Formula  Space group  Method  Electron band mass [m₀]
C2H7N3O2  P-1  rVV10  3.36